When Cu3Bi [P63/mmc] is calculated with r²SCAN, the DOS near E_F (about ±0.2 eV) is 0.297 states/eV per atom.
We ran SCAN on Ba2Zn2PAsO [Cm] and found that its computed VBM–CBM gap is 1.1 eV.